DFT results

- hexagonal InZnBa (P-6m2, hexagonal): r2SCAN meta-GGA resistivity–mean free path product along the worst axis 52.0 ×10⁻¹⁶ Ω m²
- orthorhombic InMgYTe3 (Cmcm, orthorhombic): HSE06 hybrid DFT computed minimum direct band gap 1.84 eV, computed fundamental gap including spin–orbit effects 1.52 eV, computed direct gap Eg,dir with spin-orbit coupling included 1.74 eV
- cubic ordered Ga0.75Al0.25P (P-43m, cubic): HSE06 hybrid DFT computed band gap 2.3 eV
- monoclinic RuNb2Si2 (C2/m, monoclinic): r2SCAN meta-GGA unscreened Drude plasma frequency ħω_p 2.61 eV, lowest principal unscreened plasma frequency 2.50 eV, lowest plasmon energy 21.05 eV, solar absorptance of an opaque sample 43 %, visible light transmittance of a 10 nm film 17 %, energy width ΔE of the hyperbolic window 0.00 eV
- tetragonal Al3AuRu2 (P4/mmm, tetragonal): r2SCAN meta-GGA electronic density of states N(EF) with SO coupling 0.21 per eV per atom
- tetragonal Cu3LaSr2O6 (P4/mmm, tetragonal): r2SCAN meta-GGA in-plane (ab) electron effective mass 0.65 m_e, electron effective mass along c 10 m_e
- Ta5Nb4Mo (P4/mmm): r2SCAN meta-GGA electronic density of states N(EF) with SO coupling 1.26 per eV per atom
- monoclinic NpCu2Li2Te4 (C2/m, monoclinic): r2SCAN+rVV10 first-neighbor distance r(Cu–Te) 2.65 Å, first-neighbor distance r(Li–Cu) 2.87 Å, first-neighbor distance r(Np–Te) 3.05 Å
- rhombohedral Fe8Nb3Sc (R3m, rhombohedral): r2SCAN + SOC MCA constant -0.49 MJ/m³, E_MCA -0.063 meV per magnetic atom, spin contribution to the magnetization 1.13 T
- rhombohedral In2BiCsBr6 (R3, rhombohedral): r2SCAN+rVV10 electron effective mass m* 1.30 m_e
- trigonal Zn2Ni2MgLa (P-3m1, trigonal): r2SCAN meta-GGA Im ε_inter at ħω = 3 eV 11, Im ε_inter at ħω = 5 eV 5.6
- Tl4WO5 (I4/m): r2SCAN + SOC spin splitting of the valence band 0.00 meV, α (VB spin splitting) 0.00 eV Å, magnitude of the conduction-band spin splitting 0.00 meV, conduction-band spin-splitting coefficient α 0.00 eV Å
- orthorhombic Sr6Si2Bi (Immm, orthorhombic): r2SCAN meta-GGA mean Bader charge on strontium atoms 1.15 e, mean Bader charge on silicon atoms -1.88 e, mean Bader charge on bismuth atoms -2.13 e
- tetragonal Cu2ScY2 (P4/mbm, tetragonal): r2SCAN meta-GGA Im ε_inter at ħω = 3 eV 8.3, Im ε_inter at ħω = 5 eV 5.1
- trigonal WHo2Ba3O9 (P-3m1, trigonal): r2SCAN shifted to the HSE06 gap static index of refraction (electronic only) 2.04, high-frequency dielectric constant 4.17, refractive index at 589 nm 2.09, long-wavelength Δn 0.003, birefringence (λ = 589 nm) 0.004, reciprocal dispersive power 28
- BaPb8As6 (R-3): r2SCAN+rVV10 number of electrons in occupied 5p states per Ba atom 5.9, occupied Ba 5p band centre relative to EF -13.65 eV, number of electrons in occupied 6s states per Pb atom 1.8, occupied Pb 6s band centre relative to EF -8.21 eV, number of electrons in occupied 6p states per Pb atom 2.0, number of electrons in occupied 4s states per As atom 1.7